Te4V5 (space group I4/m, tetragonal), at 6 GPa by r2SCAN meta-GGA (remark: doubtful: the run may have ended in a false, metastable or unconverged electronic or spin state) => volume per atom 19.2 Å³/atom
MnPd9Ta2 (space group P4/mmm, tetragonal) by HSE06 hybrid DFT => formation enthalpy -0.62 eV atom⁻¹
AlAsGaN (space group P3m1, trigonal) by DFT (PBEsol) => formation enthalpy -0.26 eV atom⁻¹
TiMoRu2 (space group P4/mmm) by DFT (PBEsol) => C33 364.8 GPa, C44 120.0 GPa, polycrystalline Poisson's ratio ν (Hill average) 0.318, polycrystalline longitudinal sound velocity 6.428 km s⁻¹, transverse acoustic velocity vT in polycrystalline form 3.321 km s⁻¹, θD^el 456.6 K
Ge2Mn (space group I4/mcm, tetragonal) by r2SCAN meta-GGA => net spin moment 0.70 Bohr magnetons per atom
Cl6InPbSc (space group P312, trigonal) by DFT (PBEsol) => volume per atom 30.7 Å³/atom
Co2Mg2Si3 (space group C2/m, monoclinic) by RPA@r2SCAN => formation enthalpy -0.27 eV atom⁻¹
calcium titanate (space group Amm2, orthorhombic) by MGGAC => theoretical band gap 2.99 eV [expt.: CaTiO3 (Pnma): band gap 3.62 eV]